First-principles data

* Pb2TeI2 in R-3m: rVV10 enthalpy of formation -0.75 eV/atom
* PbGeS₂ in R-3m: HSE06 calculated band gap Eg 0.47 eV
* orthorhombic SiSe₂: r2SCAN0 calculated smallest valence-to-conduction band gap at the same k-point 3.861 eV
* LiYSe₂ in I4₁/amd, keeping the LiYS₂ lattice: HSE06 mean nearest-neighbor separation 2.707 Å, mean bond length between the Se site and its 6 nearest neighbours 2.736 Å
* KNaCdO2 in C2/m: B3LYP θD^el 285.2 K
* In₃Ga₂P₃Sb₂ in R3m, +2% axial strain in the [1-100] direction: PET-OMat-S+D3(BJ) (machine-learned potential) atomic volume 26.9 Å³ per atom
* Fr₂MnI₂Cl₄ in I4/mmm, under biaxial strain of +1% in the (001) plane: PBEsol (remark: doubtful: the gap is so narrow that the bands may be crossed or inverted) calculated band gap Eg 0.04 eV
* RbHgInBr₆ in P312: r2SCAN calculated band gap Eg 2.67 eV
* RhNiCuAl₃ in Amm2: r2SCAN density ρ 6.491 g/cm^3, mean nearest-neighbor separation 2.450 Å, lattice parameter along the a axis 3.978 Å, cell length b 4.018 Å, lattice parameter c 9.801 Å, mean bond length between the Rh site and its 13 nearest neighbours 2.683 Å
* CsK4F5 in C2/m: PBEsol+D3(BJ) calculated band gap Eg 6.12 eV
* NaCu₂PSe₄ in I-42m: r2SCAN+D4+SOC mh* (harmonic average over directions) 0.753 m₀
* Y₂Hf₂O₇ in C2/m: BLYP calculated band gap Eg 4.55 eV